Crystal & Case & Theory & Remark & Shorter active Ru-C distance in the transition state [Å] & Reacting Ru-C distance at the transition state (longer of two) [Å] & r‡(Ru–Ru) of the reacting pair [Å] \\
\hline
bare Ru(0001) & reaction Ru(dmbd)(CO)3 → Ru(dmbd)(CO)2* + CO* (Ru(dmbd)(CO)3 = tricarbonyl(2,3-dimethylbutadiene)ruthenium) at a full inhibitor layer of pyridine (bound by pyridine → pyridine*; 2.5 per nm²), 1.57 nm² cell & r2SCAN+rVV10 & other bonds change too; the inhibitors move aside, over an unknown barrier & 2.27 & 2.30 & 2.53 \\